DFT results

[DFT-r2SCAN] ordered Ba0.5Sr0.5TcO3 (Fm-3m): V/N = 12.8 Å³/atom